First-principles data

scandium tantalate (C2/c, no. 15); GGA-PBE; minimum pair distance r_min around Ta sites 1.885 angstrom
lutetium tantalate (P2/c, no. 13); GGA-PBE; minimum pair distance r_min around Ta sites 1.900 angstrom
M'-YTaO4 (P2/c); GGA-PBEsol; minimum pair distance r_min around Ta sites 1.875 angstrom
Ta2Se5 (P2/m, no. 10); GGA-PBE; minimum pair distance r_min around Ta sites 2.479 angstrom